DFT (r2SCAN) run on NbNiGe (Pnma), (100) surface, ending in Nb over Ni finished: mean in-plane tensile surface stress = -2.3 N/m
DFT (r2SCAN) run on LaNi4Si (Cmmm), (010) surface, ending in half a plane of LaSi over Ni finished: mean in-plane tensile surface stress = 2.1 N/m
DFT (r2SCAN) run on orthorhombic CuCrHfS₄(110) surface (Imma), outermost layer a half layer of Cu, subsurface S finished: mean in-plane tensile surface stress = 0.3 N/m
DFT (r2SCAN) run on cubic Ta₃Sn(100) surface (Pm-3n), outermost layer a half layer of Ta, subsurface Ta₂Sn finished: mean in-plane tensile surface stress = 2.8 N/m